PBE+D3 run on Ge5SiN8 in F-43m finished: electron effective mass m* = 0.36 mₑ
PW91 run on SrCd3F8 in Pm-3m finished: cell volume per atom = 14 Å3/atom